DFT results

gas-phase ion-pair formation e⁻ + i-C3F7OCH3 → i-C3F7⁻ + OCH3⁺ (rearranged) + e⁻, parent molecule: heptafluoroisopropyl methyl ether | B2GP-PLYP-D3(BJ)//ωB97X-D3(BJ) (remark: not checked against measurements) | thermochemical reaction threshold ΔE(0 K) 8.52 eV
gas-phase ion-pair formation e⁻ + Si(OMe)3(StBu) → Si(OMe)3⁺ + StBu⁻ + e⁻ | B2GP-PLYP-D3(BJ)//ωB97X-D3(BJ) (remark: not checked against measurements) | thermochemical reaction threshold ΔE(0 K) 8.04 eV
gas-phase ion-pair formation e⁻ + TiCl3(OEt) → TiCl3⁻ + OEt⁺ (rearranged) + e⁻ | B2GP-PLYP-D3(BJ)//ωB97X-D3(BJ) (remark: not checked against measurements) | thermochemical reaction threshold ΔE(0 K) 8.61 eV
the gas-phase dissociative ionization e⁻ + HfCl3(StBu) → HfCl2(StBu) + Cl⁺ + 2 e⁻ | B2GP-PLYP-D3(BJ)//ωB97X-D3(BJ) (remark: not checked against measurements) | thermochemical reaction threshold ΔE(0 K) 18.24 eV
Cl atom elimination from CrCl₂ upon gas-phase electron capture to leave the CrCl⁻ anion | PBE0-D3(BJ)//ωB97X-D3(BJ) (remark: not checked against measurements; a ground state's spin is unsure) | thermochemical reaction threshold ΔE(0 K) 2.62 eV
the gas-phase dissociative electron attachment e⁻ + PO2H → P(O)H + O⁻ | PBE0-D3(BJ)//ωB97X-D3(BJ) (remark: not checked against measurements) | thermochemical reaction threshold ΔE(0 K) 4.40 eV
the gas-phase dissociative electron attachment e⁻ + IrH2 → IrH⁻ + H | ωB97M-V//ωB97X-D3(BJ) (remark: not checked against measurements) | thermochemical reaction threshold ΔE(0 K) 1.89 eV
the gas-phase ion-pair formation e⁻ + NbCl4(NHMe) → NbCl3(NHMe)⁺ + Cl⁻ + e⁻ | B2GP-PLYP-D3(BJ)//ωB97X-D3(BJ) (remark: not checked against measurements) | thermochemical reaction threshold ΔE(0 K) 6.69 eV